DFT results

Measurements on TiSi2 on Si find a Schottky barrier for electrons of 0.6 eV ((100) face, n-type Si, I-V) and a Schottky barrier for holes of 0.53 eV (p-type). Within r2SCAN with HSE06 band edges, a TiSi2/Si(001) stack (remark: this method failed its lab check) is found to have a ΦBn of 0.45 eV and a ΦBp of 0.67 eV.

a Ru(10-10) [P6_3/mmc] contact to GdTaO4(001) [P2/c] was studied in r2SCAN+rVV10 with HSE06 band edges (remark: this method failed a lab check: a barrier's change between two metals on one substrate; 4f levels left out), where its ΦBn equals 2.00 eV and its ΦBp equals 3.60 eV.

a Ni4B3/4H-SiC(000-1) stack was studied in r2SCAN with HSE06 band edges (remark: this method failed its lab check), where its ΦBn equals 1.09 eV and its ΦBp equals 2.04 eV.

Within r2SCAN+rVV10 with HSE06 band edges, a ScRh3(110) [Pm-3m] contact to BiFeO3(11-20) [R3c] (remark: this method failed a lab check: a barrier's change between two metals on one substrate) is found to have a ΦBn of 1.35 eV and a ΦBp of 2.03 eV.